First-principles data

SiC (space group P21)
functional: r²SCAN
electron density-of-states effective mass: 0.66 m0
hole density-of-states effective mass: 1.12 m0
minimum energy separation to the next conduction band for states near the CBM: 0.15 eV
minimum directional electron effective mass: 0.30 m0
largest principal value of the conduction-band effective mass tensor: 0.58 m0
energy separation between the CBM and the opposite-spin conduction band edge: 0.00 eV
experimental value: SiC (phase not stated): electron mass 0.6 m_e

ordered Rb1.5Na0.5TeO3 (space group P-3)
functional: r2SCAN+rVV10
electron density-of-states effective mass: 2.10 m0
hole density-of-states effective mass: 2.10 m0
minimum energy separation to the next conduction band for states near the CBM: 0.67 eV
minimum directional electron effective mass: 1.23 m0
largest principal value of the conduction-band effective mass tensor: 1.83 m0
energy separation between the CBM and the opposite-spin conduction band edge: 0.00 eV

Pb3O2(OH)2 (space group I-4)
functional: r²SCAN
electron density-of-states effective mass: 1.25 m0
hole density-of-states effective mass: 16.12 m0
r2SCAN-calculated average mh*: 6.43 m0
minimum energy separation to the next conduction band for states near the CBM: 0.00 eV
minimum directional electron effective mass: 0.66 m0
largest principal value of the conduction-band effective mass tensor: 0.68 m0

Na2SrTeI2 (space group Pmmn)
functional: r2SCAN+rVV10
electron density-of-states effective mass: 1.62 m0
hole density-of-states effective mass: 1.76 m0
minimum energy separation to the next conduction band for states near the CBM: 0.00 eV
minimum directional electron effective mass: 0.38 m0
largest principal value of the conduction-band effective mass tensor: 9.77 m0
energy separation between the CBM and the opposite-spin conduction band edge: 0.00 eV

CuMgBeAlS4 (space group Pc)
functional: r²SCAN
electron density-of-states effective mass: 0.40 m0
hole density-of-states effective mass: 3.86 m0
minimum energy separation to the next conduction band for states near the CBM: 0.24 eV
minimum directional electron effective mass: 0.32 m0
largest principal value of the conduction-band effective mass tensor: 0.47 m0
energy separation between the CBM and the opposite-spin conduction band edge: 0.00 eV

Sr3Al2O6 (tristrontium aluminate) (space group I4/mmm)
functional: r²SCAN
electron density-of-states effective mass: 0.69 m0
hole density-of-states effective mass: 2.19 m0
minimum energy separation to the next conduction band for states near the CBM: 1.66 eV
minimum directional electron effective mass: 0.55 m0
largest principal value of the conduction-band effective mass tensor: 1.29 m0
energy separation between the CBM and the opposite-spin conduction band edge: 0.00 eV

GaVI3 (space group Cmcm)
functional: r2SCAN+rVV10
electron density-of-states effective mass: 2.14 m0
hole density-of-states effective mass: 1.68 m0
minimum energy separation to the next conduction band for states near the CBM: 0.19 eV
minimum directional electron effective mass: 0.84 m0
largest principal value of the conduction-band effective mass tensor: 4.12 m0
energy separation between the CBM and the opposite-spin conduction band edge: 0.63 eV

NaDyO2 (space group C2/c)
functional: r2SCAN+rVV10
electron density-of-states effective mass: 1.09 m0
hole density-of-states effective mass: 5.56 m0
minimum energy separation to the next conduction band for states near the CBM: 0.00 eV
minimum directional electron effective mass: 0.58 m0
largest principal value of the conduction-band effective mass tensor: 0.73 m0
energy separation between the CBM and the opposite-spin conduction band edge: 0.00 eV

MgCdTe2 (space group Pna21)
functional: r2SCAN+rVV10, without spin-orbit coupling, at 300 K
electron density-of-states effective mass: 0.17 m0
hole density-of-states effective mass: 1.78 m0

LiBaTeI (space group P-3m1)
functional: r2SCAN+rVV10
electron density-of-states effective mass: 2.01 m0
hole density-of-states effective mass: 3.21 m0
minimum energy separation to the next conduction band for states near the CBM: 0.06 eV
minimum directional electron effective mass: 0.46 m0
largest principal value of the conduction-band effective mass tensor: 4.59 m0
energy separation between the CBM and the opposite-spin conduction band edge: 0.00 eV

W18O53(O2) (space group P-1)
functional: r2SCAN, at 300 K
electron density-of-states effective mass: 1.46 m0
hole density-of-states effective mass: 6.55 m0

Li3BiMg2O6 (space group Fddd)
functional: r2SCAN+rVV10
electron density-of-states effective mass: 0.64 m0
hole density-of-states effective mass: 4.96 m0
minimum energy separation to the next conduction band for states near the CBM: 0.65 eV
minimum directional electron effective mass: 0.61 m0
largest principal value of the conduction-band effective mass tensor: 0.76 m0
energy separation between the CBM and the opposite-spin conduction band edge: 0.00 eV

Ca4Bi2O9 (space group P-3c1)
functional: r²SCAN
electron density-of-states effective mass: 0.51 m0
hole density-of-states effective mass: 7.38 m0
minimum energy separation to the next conduction band for states near the CBM: 0.41 eV
minimum directional electron effective mass: 0.54 m0
largest principal value of the conduction-band effective mass tensor: 0.54 m0
energy separation between the CBM and the opposite-spin conduction band edge: 0.00 eV

AgGa6Br6Cl5 (space group P1)
functional: r2SCAN, without spin-orbit coupling, at 300 K
electron density-of-states effective mass: 0.75 m0
hole density-of-states effective mass: 1.46 m0

AlGeAsO6 (space group Pc)
functional: r2SCAN+rVV10
electron density-of-states effective mass: 0.32 m0
hole density-of-states effective mass: 4.42 m0
minimum energy separation to the next conduction band for states near the CBM: 1.39 eV
minimum directional electron effective mass: 0.32 m0
largest principal value of the conduction-band effective mass tensor: 0.33 m0
energy separation between the CBM and the opposite-spin conduction band edge: 0.00 eV

wurtzite BeSe (space group P63mc)
functional: r2SCAN+rVV10
electron density-of-states effective mass: 0.66 m0
hole density-of-states effective mass: 1.31 m0
minimum energy separation to the next conduction band for states near the CBM: 3.87 eV
minimum directional electron effective mass: 0.29 m0
largest principal value of the conduction-band effective mass tensor: 0.48 m0
energy separation between the CBM and the opposite-spin conduction band edge: 0.00 eV

BiAlO3 (space group R-3)
functional: a calculation of effective masses (r2SCAN on HSE06's structure, without spin-orbit coupling)
electron density-of-states effective mass: 3.03 m0
hole density-of-states effective mass: 1.09 m0
mean hole effective mass mh*: 1.18 m0
minimum energy separation to the next conduction band for states near the CBM: 0.68 eV
minimum directional electron effective mass: 0.96 m0
largest principal value of the conduction-band effective mass tensor: 1.01 m0

GaAl2N3 (space group Cmc21)
functional: a calculation of effective masses (r2SCAN on HSE06's structure, without spin-orbit coupling)
electron density-of-states effective mass: 0.29 m0
hole density-of-states effective mass: 1.64 m0
mean hole effective mass mh*: 1.14 m0
minimum energy separation to the next conduction band for states near the CBM: 1.64 eV
minimum directional electron effective mass: 0.29 m0
largest principal value of the conduction-band effective mass tensor: 0.30 m0

BiGaO3 (space group Cmc21)
functional: r²SCAN
electron density-of-states effective mass: 1.91 m0
hole density-of-states effective mass: 4.07 m0
minimum energy separation to the next conduction band for states near the CBM: 0.00 eV
minimum directional electron effective mass: 0.70 m0
largest principal value of the conduction-band effective mass tensor: 1.82 m0
energy separation between the CBM and the opposite-spin conduction band edge: 0.00 eV

MgSnF6 (magnesium hexafluorostannate) (space group R-3)
functional: r²SCAN
electron density-of-states effective mass: 0.69 m0
hole density-of-states effective mass: 22.69 m0
minimum directional electron effective mass: 0.66 m0
largest principal value of the conduction-band effective mass tensor: 0.72 m0
energy separation between the CBM and the opposite-spin conduction band edge: 0.00 eV
minimum splitting between the top two valence bands near the VBM: 0.00 eV

Li3Zn2Be2Al3S10 (space group P21)
functional: r²SCAN
electron density-of-states effective mass: 0.44 m0
hole density-of-states effective mass: 1.91 m0
minimum energy separation to the next conduction band for states near the CBM: 0.33 eV
minimum directional electron effective mass: 0.29 m0
largest principal value of the conduction-band effective mass tensor: 0.81 m0
energy separation between the CBM and the opposite-spin conduction band edge: 0.00 eV

LiZnAlS3 (space group P21)
functional: r²SCAN
electron density-of-states effective mass: 0.31 m0
hole density-of-states effective mass: 2.07 m0
minimum energy separation to the next conduction band for states near the CBM: 0.42 eV
minimum directional electron effective mass: 0.27 m0
largest principal value of the conduction-band effective mass tensor: 0.38 m0
energy separation between the CBM and the opposite-spin conduction band edge: 0.00 eV

Ga(OH)2F (space group P212121)
functional: r²SCAN
electron density-of-states effective mass: 0.42 m0
hole density-of-states effective mass: 10.73 m0
minimum energy separation to the next conduction band for states near the CBM: 2.42 eV
minimum directional electron effective mass: 0.42 m0
largest principal value of the conduction-band effective mass tensor: 0.43 m0
energy separation between the CBM and the opposite-spin conduction band edge: 0.00 eV

GeSi2O6 (space group C2/c)
functional: r2SCAN+rVV10
electron density-of-states effective mass: 0.54 m0
hole density-of-states effective mass: 2.82 m0
minimum energy separation to the next conduction band for states near the CBM: 2.07 eV
minimum directional electron effective mass: 0.49 m0
largest principal value of the conduction-band effective mass tensor: 0.61 m0
energy separation between the CBM and the opposite-spin conduction band edge: 0.00 eV